| formula | symmetry | system | functional | ΔE_sub [eV] |
|---|---|---|---|---|
| In2Ga2As3Sb | Pmm2 | Hg substituting for Ga (next to 4 As), 1 in 8 | GAM | 1.27 |